First-principles data

## trigonal SnGe2Se3 in P3m1, trigonal
r2SCAN and r2SCAN+rVV10 results
high-frequency dielectric constant: 27.5
ionic part of the relative permittivity: 62.6
n: 5.25
refractive index anisotropy (Δn): 0.154
R (below Eg): 0.462
electronic dipole polarizability: 31.2 Å³ per formula unit

## orthorhombic Mg3CrN3 in Cmcm, orthorhombic
HSE06 results
high-frequency dielectric constant: 7.46
n: 2.73
refractive index anisotropy (Δn): 0.843
R (below Eg): 0.215
electronic dipole polarizability: 13.2 Å³ per formula unit

## orthorhombic Ba2MgAs2 in Cmc21, orthorhombic
r2SCAN and r2SCAN+rVV10 results
high-frequency dielectric constant: 8.02
ionic part of the relative permittivity: 7.37
n: 2.83
refractive index anisotropy (Δn): 0.101
R (below Eg): 0.229
electronic dipole polarizability: 27.0 Å³ per formula unit

## KHC3O2 in P21/c
r2SCAN results
high-frequency dielectric constant: 2.81
ionic part of the relative permittivity: 2.14
n: 1.68
refractive index anisotropy (Δn): 0.239
R (below Eg): 0.064
electronic dipole polarizability: 8.04 Å³ per formula unit

## Ge(TeO3)2 in P21/c
r2SCAN results
high-frequency dielectric constant: 3.66
ionic part of the relative permittivity: 4.63
n: 1.91
refractive index anisotropy (Δn): 0.100
R (below Eg): 0.098
electronic dipole polarizability: 15.5 Å³ per formula unit

## orthorhombic AgZn2F5 in Cmcm, orthorhombic
r2SCAN results
high-frequency dielectric constant: 2.59
ionic part of the relative permittivity: 5.29
n: 1.61
refractive index anisotropy (Δn): 0.010
R (below Eg): 0.055
electronic dipole polarizability: 8.51 Å³ per formula unit

## trigonal Ba3SrMo2O9 in P-3m1, trigonal
r2SCAN+U and PBEsol+U results
remark: has imaginary modes
high-frequency dielectric constant: 5.85
n: 2.42
refractive index anisotropy (Δn): 0.074
R (below Eg): 0.172
electronic dipole polarizability: 33.8 Å³ per formula unit
largest ωLO among the polar modes: 785 cm^-1

## Tm2Si2O7 in C2/m
r2SCAN results
high-frequency dielectric constant: 3.04
ionic part of the relative permittivity: 5.35
n: 1.74
refractive index anisotropy (Δn): 0.058
R (below Eg): 0.074
electronic dipole polarizability: 13.4 Å³ per formula unit

## tetragonal Rb2KScF6
HSE06 results
high-frequency dielectric constant: 2.00
n: 1.42
refractive index anisotropy (Δn): 0.006
R (below Eg): 0.030
electronic dipole polarizability: 10.9 Å³ per formula unit

## hexagonal CsMgBr3 in P63/mmc, hexagonal
r2SCAN and r2SCAN+rVV10 results
high-frequency dielectric constant: 3.01
ionic part of the relative permittivity: 3.83
n: 1.74
refractive index anisotropy (Δn): 0.011
R (below Eg): 0.072
electronic dipole polarizability: 15.2 Å³ per formula unit

## trigonal CaInVF6 in P312, trigonal
HSE06 results
high-frequency dielectric constant: 2.41
n: 1.55
refractive index anisotropy (Δn): 0.015
R (below Eg): 0.047
electronic dipole polarizability: 12.2 Å³ per formula unit

## orthorhombic ZnSiO3 in Ibam, orthorhombic
HSE06 results
high-frequency dielectric constant: 2.69
n: 1.64
refractive index anisotropy (Δn): 0.079
R (below Eg): 0.059
electronic dipole polarizability: 5.32 Å³ per formula unit
expt.: ZnSiO3 (amorphous): refractive index 1.65 (at 589 nm)

## triclinic SrCuF6 in P-1, triclinic
r2SCAN and HSE06 results
high-frequency dielectric constant: 3.50
ionic part of the relative permittivity: 6.45
n: 1.87
refractive index anisotropy (Δn): 0.247
R (below Eg): 0.092
electronic dipole polarizability: 10.5 Å³ per formula unit

## KNpO2(NO3)3 in C2/c
HSE06 results
high-frequency dielectric constant: 2.42
n: 1.55
refractive index anisotropy (Δn): 0.165
R (below Eg): 0.047
electronic dipole polarizability: 17.5 Å³ per formula unit

## Sr2PbO4-type Mn2GeO4
HSE06 results
high-frequency dielectric constant: 4.16
n: 2.04
refractive index anisotropy (Δn): 0.032
R (below Eg): 0.117
electronic dipole polarizability: 8.85 Å³ per formula unit
expt.: refractive index 2.04 (high-pressure form, orthorhombic, mean index)

## orthorhombic Mg3Nb2O8 in Cmce, orthorhombic
HSE06 results
high-frequency dielectric constant: 3.30
n: 1.82
refractive index anisotropy (Δn): 0.012
R (below Eg): 0.084
electronic dipole polarizability: 16.1 Å³ per formula unit

## Cs2GeCl6 in Fm-3m
r2SCAN and r2SCAN+rVV10 results
high-frequency dielectric constant: 2.89
ionic part of the relative permittivity: 2.09
n: 1.70
refractive index anisotropy (Δn): 0.000
R (below Eg): 0.067
electronic dipole polarizability: 24.1 Å³ per formula unit
expt.: refractive index 1.68 (I1_1, at 589 nm)

## triclinic CsIn(HPO4)2 in P-1, triclinic
HSE06 results
high-frequency dielectric constant: 2.56
n: 1.60
refractive index anisotropy (Δn): 0.025
R (below Eg): 0.053
electronic dipole polarizability: 15.1 Å³ per formula unit

## trigonal MgMn2O8 in P-3m1, trigonal
r2SCAN and r2SCAN+rVV10 results
remark: has imaginary modes
high-frequency dielectric constant: 3.51
n: 1.87
refractive index anisotropy (Δn): 0.083
R (below Eg): 0.093
electronic dipole polarizability: 15.6 Å³ per formula unit
largest ωLO among the polar modes: 1065 cm^-1

## raspite (PbWO4) in P21/c
r2SCAN results
high-frequency dielectric constant: 4.71
ionic part of the relative permittivity: 18.2
n: 2.17
refractive index anisotropy (Δn): 0.052
R (below Eg): 0.136
electronic dipole polarizability: 12.0 Å³ per formula unit
expt.: refractive index 2.3 (raspite, at 589 nm); PbWO4 (I41/a): electronic permittivity 4.3 (single crystal, in the basal plane, 293 K, infrared reflectivity oscillator fit); PbWO4 (stolzite, I41/a): size of the birefringence 0.08 (at 589 nm)

## Ag2InAlSe4 in I-4
r2SCAN and r2SCAN+rVV10 results
high-frequency dielectric constant: 6.99
ionic part of the relative permittivity: 2.63
n: 2.64
refractive index anisotropy (Δn): 0.025
R (below Eg): 0.204
electronic dipole polarizability: 33.0 Å³ per formula unit

## monoclinic MnSn5Se6 in C2/m, monoclinic
HSE06 results
high-frequency dielectric constant: 22.0
n: 4.69
refractive index anisotropy (Δn): 0.189
R (below Eg): 0.420
electronic dipole polarizability: 64.7 Å³ per formula unit

## Sr2CaAsN in P4/mmm
HSE06 results
high-frequency dielectric constant: 7.61
n: 2.76
refractive index anisotropy (Δn): 0.166
R (below Eg): 0.219
electronic dipole polarizability: 20.0 Å³ per formula unit

## rhombohedral Y2ZnNiO6 in R-3, rhombohedral
HSE06 results
high-frequency dielectric constant: 6.10
n: 2.47
refractive index anisotropy (Δn): 0.002
R (below Eg): 0.180
electronic dipole polarizability: 16.1 Å³ per formula unit